Simulation summary

| Compound | System | Theory | Remark | Charge state stable throughout the bixbyite In2O3 bandgap [e] |
|---|---|---|---|---|
| O vacancy decorated with 2 F atoms close to the a-Al2O3/bixbyite-In2O3(001) interface | 1.2 Å into the a-Al2O3 from interface 1 | HSE06 | one site in one model; shallow levels aren't counted | 0.00 |